Calculated properties

Compound & Case & Theory & Remark & Result \\
\hline
SiO$_2$(0001) (α-quartz, initially bare, Si-O-Si terminated) after O → 2 Cl substitution at 2.8 sites/nm² & 1.44 nm² cell & HSE06//r²SCAN+rVV10 & a rebuilt layer, which a real surface needn't reach & highest occupied state of the slab's upper half relative to the vacuum level -9.10 eV; E$_{LUMO}$ − E$_{vac}$ for the upper half of the slab -1.56 eV \\
chlorine-terminated m-HfO$_2$(-111) with a Cl surface density of 9.2 nm⁻² & ligand transfer Cl* + SiI(CH3)3 → I* + SiCl(CH3)3, which hands I to a top Hf atom (originally bonded to 4 O and 3 Cl), 1.31 nm² cell & RPBE//r²SCAN+rVV10 & r2SCAN+rVV10 missed its lab check on barriers; a lower path may exist; includes the strain of a crowded layer & forward activation barrier starting from the adsorbed reactant 2.64 eV; relative energy of the transition state, with the separated reactants as zero 2.89 eV \\